Calculated properties

SiOCH, modeled as methylated amorphous SiO₂ with 2.8 Si-CH₃ and 1.4 OH per nm², reaction O-H* + AlCl3 → O-AlCl2* + HCl, 1.45 nm² cell, gas at 10 Pa by transition-state theory on HSE06-D3(BJ)//r²SCAN+rVV10 (remark: r2SCAN+rVV10 missed its lab check on sticking probabilities; a lower path may exist; one patch of a glass that a learned potential made; the slab may have a lower form) -> log10 of the net rate per site in s⁻¹, ignoring competing reactions (150 °C) 3.4, log10 of the net rate per site in s⁻¹, ignoring competing reactions (250 °C) 4.3, log10 of the net rate per site in s⁻¹, ignoring competing reactions (350 °C) 4.2, log10 of the net rate per site in s⁻¹, ignoring competing reactions (450 °C) 4.1